Formula & Symmetry & Case & Method & Remark & E_vac − EF [eV] \\
\hline
CaPdZnGa & R3m & (11-20) surface, 8.7 Å film & DFT-HSE06 & - & 3.81 \\
Mg3RhPt2 & P-3m1, No. 164 & (10-10)-oriented surface, 7.6 Å film & DFT-HSE06 & - & 3.94 \\
La3IrAu & Cmcm, No. 63 & (100)-oriented surface, 8.3 Å film & DFT-PBEsol & - & 2.87 \\
VW8Mo4 & R-3m & (10-11) surface, 11.4 Å film & DFT-HSE06 & - & 4.03 \\
MgPt2In & - & (100) slab, about 8 Å thick ({110} on the underlying tetragonal axes), with Sn for the outermost In & MS-PBEl & - & 4.16 \\
YInSe3 & R3m & sheet, 2 layers & DFT (LDA) & doubtful & 3.97 \\
TiWO3 & C2/m, No. 12 & (100)-oriented surface, 5.2 Å film & DFT-HSE06 & doubtful & 4.49 \\
Ba2GaSn6 & Fm-3m & (110) surface, 14.4 Å film & optB88-vdW & - & 3.53 \\
RhCo4Ga5 & P4/mmm, No. 123 & (110)-oriented surface, 4.1 Å film & DFT-r2SCAN & doubtful & 4.65 \\
SrRhSn & P4/nmm, No. 129 & (100)-oriented surface, 6.7 Å film & HSEsol & - & 2.93 \\
SrSn2As2 & R-3m & (11-20) surface, 4.2 Å film & DFT-PBEsol & doubtful & 3.73 \\
L10 AuCu & - & (101)-oriented surface, 19.9 Å film & r2SCAN+SOC & - & 5.02 \\